At the r²SCAN level, the (110) facet of Ni3B in Pnma, orthorhombic (spin-unpolarized) shows a work function Φ of 5.20 eV.
At the r²SCAN level, the (112) facet of MgTiPt2 in I4/mmm, tetragonal shows a work function Φ of 4.22 eV.
At the r²SCAN level, the (010) facet of La2TiN3 in C2/c, monoclinic shows a work function Φ of 2.26 eV.
At the r²SCAN level, the (301) surface of Rh2HfSn in I4/mmm shows a work function Φ of 4.43 eV.
At the r²SCAN level, the (10-12) facet of Al3W4N8 in P63/mmc, hexagonal shows a work function Φ of 4.24 eV.
At the r2SCAN+rVV10 level, the (110) facet of FeB-type LaSi in Pnma, orthorhombic shows a work function Φ of 2.88 eV.
At the r²SCAN level, the (201) surface of MgHfZr4N6 in C2/m shows a work function Φ of 2.26 eV.
According to r²SCAN, the (530) facet of kravtsovite (PdAg2S) has a work function Φ of 4.37 eV.
According to r²SCAN, the (100) facet of EuAg3MgIr3(SO4)8 in C2/m, monoclinic has a work function Φ of 6.20 eV.
According to r2SCAN+rVV10, the (100) facet of pyrite-type PtBi2 has a work function Φ of 4.31 eV.
At the r²SCAN level, the (10-10) facet of Ir2CuB in P63/mmc, hexagonal shows a work function Φ of 5.28 eV.
At the GGA-PBEsol level, the (151) facet of TiReB3 in Cmcm, orthorhombic shows a work function Φ of 4.65 eV.
According to r2SCAN+rVV10, the (11-20) surface of BiTe2 in P-3m1 has a work function Φ of 4.57 eV.
At the r²SCAN level, the (111) facet of HfZn in Pm-3m, cubic shows a work function Φ of 4.00 eV.
According to r²SCAN, the (110) surface of NbGa3 in I4/mmm has a work function Φ of 4.01 eV.
At the r²SCAN level, the (211) facet of LuNi in Pnma, orthorhombic (spin-unpolarized) shows a work function Φ of 3.47 eV.
According to r²SCAN, the (11-22) facet of Ho8Ga15Sb in P-6m2, hexagonal has a work function Φ of 4.09 eV.
According to r²SCAN, the (0001) facet of TaW3N6 in P63/mcm, hexagonal has a work function Φ of 3.71 eV.
At the r²SCAN level, the (001) facet of CrB-type ZrSi shows a work function Φ of 3.54 eV.
According to r²SCAN, the (141) facet of V3Co2B4 in Immm, orthorhombic has a work function Φ of 4.39 eV.
At the r²SCAN level, the (210) facet of WIr in Pnma, orthorhombic shows a work function Φ of 4.85 eV.
At the r2SCAN+rVV10 level, the (001) facet of Nb3W2Si3C in C2/m, monoclinic shows a work function Φ of 3.72 eV.
According to r²SCAN, the (301) surface of Ta2WB2 in P4/mbm has a work function Φ of 4.33 eV.
According to r2SCAN+rVV10, the (331) facet of TaW3 in Fm-3m, cubic has a work function Φ of 4.50 eV.
According to r²SCAN, the (001) surface of NiIr2 in Immm (no spin) has a work function Φ of 4.90 eV.
According to r²SCAN, the (010) surface of ScIr3Ga2 in Cmmm has a work function Φ of 4.97 eV.
According to r²SCAN, the (211) facet of Pd8Zn3Al4Ge in Pm-3m, cubic has a work function Φ of 4.53 eV.
At the r²SCAN level, the (11-20) facet of LiFeIr3Al in P3m1, trigonal shows a work function Φ of 4.74 eV.
According to r²SCAN, the (110) facet of Ta2ReFeAl2 in Cmcm, orthorhombic has a work function Φ of 4.10 eV.
According to r2SCAN+rVV10, the (010) surface of Sm3Ru2In in Cmcm has a work function Φ of 3.63 eV.
According to r²SCAN, the (001) surface of CsRuIr2As3 in F222 has a work function Φ of 1.53 eV.
According to GGA-PBEsol, the (0001) facet of Hf5Si3N in P63/mcm, hexagonal has a work function Φ of 3.49 eV.